{"formula": "the gas-phase oxidative addition Ir(MeCp) + NH3 → IrH(MeCp)(NH2)", "xc": "CCSD(T)//ωB97X-D3(BJ)", "remark": "the same calculation in ωB97M-V missed its lab check on activation energies; strong spin-orbit coupling is left out; its basis overbinds saddles with such heavy atoms, so the barrier is probably too low", "activation enthalpy at 298 K relative to the separated reactants on the singlet surface [kJ mol⁻¹]": -94.5}
{"formula": "the gas-phase reaction AsH2(nPr) → AsH + C3H8", "xc": "CCSD(T)//PBE0-D3(BJ)", "remark": "not checked against measurements; the products need a change of spin", "ΔH^‡(298 K), single step [kJ mol⁻¹]": 202.5}
{"formula": "the gas-phase oxidative addition Ru(chd)(CO)2 + SiH2Cl2 → Ru(SiH2Cl)(chd)Cl(CO)2", "case": "chd: 1,3-cyclohexadiene", "xc": "PBE0-D3(BJ)//ωB97X-D3(BJ)", "remark": "the same calculation in ωB97M-V missed its lab check on activation energies; part of the path wasn't followed, so the barrier may be higher", "activation enthalpy at 298 K relative to the separated reactants on the singlet surface [kJ mol⁻¹]": -19.8}
{"formula": "HfI4 + Si2H6 → HfHI3 + SiH3SiH2I (gas-phase ligand exchange)", "xc": "r2SCAN-D4//ωB97X-D3(BJ)", "remark": "not checked against measurements; the saddle lies below the separated products", "activation enthalpy at 298 K relative to the separated reactants on the singlet surface [kJ mol⁻¹]": 95.5}
{"formula": "the gas-phase insertion SiH3N(CH3)2 + SiCl2 → CH3N(CH3)SiH2SiHCl2", "xc": "PW6B95-D3(BJ)//ωB97X-D3(BJ)", "remark": "the same calculation in ωB97M-V missed its lab check on activation energies", "activation enthalpy at 298 K relative to the separated reactants on the singlet surface [kJ mol⁻¹]": 20.4}
{"formula": "the gas-phase reaction Hf(OEt)4 + H2S → Hf(OEt)3(SH) + EtOH", "xc": "PBE0-D3(BJ)", "remark": "not checked against measurements; the saddle lies below the separated products; the barrier from the reactants' complex may be much higher", "single-step enthalpy barrier at 298 K from separated reactants [kJ mol⁻¹]": -1.3, "single-step activation entropy from isolated reactants at T = 298 K, p = 1 bar [J/(mol K)]": -179}
{"formula": "gas-phase reaction ZrCl3(NHEt) → ZrCl3(NH2) + C2H4", "xc": "ωB97M(2)//PBE0-D3(BJ)", "remark": "not checked against measurements", "ΔH^‡(298 K), single step [kJ mol⁻¹]": 307.6}
{"formula": "the gas-phase reaction PtMe2(cod) + H2O → PtMe(OH)(cod) + CH4", "case": "cod: 1,5-cyclooctadiene", "xc": "CCSD(T)//PBE0-D3(BJ)", "remark": "not checked against measurements; the barrier from the reactants' complex may be much higher", "single-step enthalpy barrier at 298 K from separated reactants [kJ mol⁻¹]": 134.4}
{"formula": "gas-phase reaction SiMe3(NEtMe) → SiHMe3 + MeN=CHMe", "xc": "CCSD(T)//PBE0-D3(BJ)", "remark": "not checked against measurements", "ΔH^‡(298 K), single step [kJ mol⁻¹]": 325.7}
{"formula": "gas-phase reaction HfCp2Cl2 + SiH3NHSiH3 → Hf(N(SiH3)2)Cp2Cl + HCl", "case": "second reactant: a molecular model of an imide bridge; surface modeled: silicon nitride", "xc": "PW6B95-D3(BJ)//ωB97X-D3(BJ)", "remark": "not checked against measurements; the saddle lies below the separated products", "activation enthalpy at 298 K relative to the separated reactants on the singlet surface [kJ mol⁻¹]": 56.5}
{"formula": "gas-phase reaction GaCl2(NHEt) → GaHCl2 + HN=CHMe", "xc": "PBE0-D3(BJ)", "remark": "not checked against measurements", "ΔH^‡(298 K), single step [kJ mol⁻¹]": 156.1, "Δ‡S (one step, 298 K, 1 bar) [J/(mol K)]": -15}
{"formula": "gas-phase reaction SiMe3(NC4H8) + NH3 → SiMe2(NH2)(NC4H8) + CH4", "case": "NC4H8: pyrrolidino", "xc": "ωB97M(2)//PBE0-D3(BJ)", "remark": "not checked against measurements; the barrier from the reactants' complex may be much higher", "single-step enthalpy barrier at 298 K from separated reactants [kJ mol⁻¹]": 211.4}
{"formula": "gas-phase reaction In(NMe2)3 + NH3 → In(NH2)(NMe2)2 + HNMe2", "xc": "ωB97M-V//PBE0-D3(BJ)", "remark": "not checked against measurements; the saddle lies below the separated products; the reactants first form a complex; the barrier from the reactants' complex may be much higher", "single-step enthalpy barrier at 298 K from separated reactants [kJ mol⁻¹]": -20.1, "activation Gibbs energy ΔG‡ at 298 K and 1 bar for a single step, with separated reactants as the zero of energy [kJ mol⁻¹]": 26, "activation Gibbs energy ΔG‡ at 500 K and 1 bar for a single step, with separated reactants as the zero of energy [kJ mol⁻¹]": 57, "activation Gibbs energy ΔG‡ at 700 K and 1 bar for a single step, with separated reactants as the zero of energy [kJ mol⁻¹]": 87}
{"formula": "gas-phase reaction WCl5 + H2O → WCl4(OH) + HCl", "xc": "CCSD(T)//PBE0-D3(BJ)", "remark": "not checked against measurements; spin-orbit coupling is treated only roughly; the barrier from the reactants' complex may be much higher", "single-step enthalpy barrier at 298 K from separated reactants [kJ mol⁻¹]": 11.9}
{"formula": "gas-phase reaction BMe2(NHtBu) → BMe2(NH2) + Me2C=CH2", "xc": "CCSD(T)//PBE0-D3(BJ)", "remark": "not checked against measurements", "ΔH^‡(298 K), single step [kJ mol⁻¹]": 341.5}
{"formula": "gas-phase reaction AlMe2(NEtMe) → AlMe2(NHMe) + C2H4", "xc": "CCSD(T)//ωB97M-V", "remark": "not checked against measurements", "ΔH^‡(298 K), single step [kJ mol⁻¹]": 296.2}
{"formula": "gas-phase reaction Pb(OEt)2 → Pb(OH)(OEt) + C2H4", "xc": "PBE0-D3(BJ)", "remark": "not checked against measurements", "ΔH^‡(298 K), single step [kJ mol⁻¹]": 242.3, "Δ‡S (one step, 298 K, 1 bar) [J/(mol K)]": 4}
{"formula": "gas-phase reaction Ga(dmap)3 + H2O → Ga(OH)(dmap)2 + Hdmap", "case": "dmap: 1-dimethylamino-2-propoxo", "xc": "PBE0-D3(BJ)", "remark": "not checked against measurements; the barrier from the reactants' complex may be much higher", "single-step enthalpy barrier at 298 K from separated reactants [kJ mol⁻¹]": 10.7, "single-step activation entropy from isolated reactants at T = 298 K, p = 1 bar [J/(mol K)]": -179}
{"formula": "the gas-phase reaction Zr(NMe2)3(OMe) → ZrH(NMe2)3 + HCHO", "xc": "CCSD(T)//PBE0-D3(BJ)", "remark": "not checked against measurements; the saddle lies below the separated products", "ΔH^‡(298 K), single step [kJ mol⁻¹]": 235.6}
{"formula": "GeH4 + Si2H6 → GeH3SiH3 + SiH4 (silylation, gas phase)", "xc": "PBE0-D3(BJ)//ωB97X-D3(BJ)", "remark": "not checked against measurements", "activation enthalpy at 298 K relative to the separated reactants on the singlet surface [kJ mol⁻¹]": 273.9}
{"formula": "gas-phase reaction TiCp2Me2 + H2 → TiCp2HMe + CH4", "xc": "r2SCAN-D4//ωB97M-V", "remark": "not checked against measurements", "single-step enthalpy barrier at 298 K from separated reactants [kJ mol⁻¹]": 84.0}
{"formula": "MoBr4 + SiH4 → Mo(SiH3)Br3 + HBr (silylation, gas phase)", "xc": "PW6B95-D3(BJ)//ωB97X-D3(BJ)", "remark": "not checked against measurements", "298 K activation enthalpy for the triplet channel measured from the separated-reactant asymptote [kJ mol⁻¹]": 119.1}
{"formula": "addition MoOCl4(g) + H2O(g) → Mo(OH)2Cl4(g)", "xc": "PW6B95-D3(BJ)//ωB97X-D3(BJ)", "remark": "not checked against measurements", "activation enthalpy at 298 K relative to the separated reactants on the singlet surface [kJ mol⁻¹]": 114.0}
{"formula": "gas-phase reaction SnH3(NHMe) → SnH2 + MeNH2", "xc": "ωB97M(2)//PBE0-D3(BJ)", "remark": "not checked against measurements", "ΔH^‡(298 K), single step [kJ mol⁻¹]": 198.5}